Computed values

| Crystal | Symmetry | System | Functional | Volume [Å³ per atom] |
|---|---|---|---|---|
| Nb-V-Pd compound Nb5V5Pd2 | No. 47 | 1 + 1 superlattice | DFT-r2SCAN | 16 |
| lithium copper aluminum sulfide (LiCuAl2S4) | No. 82 | - | DFT-r2SCAN | 19 |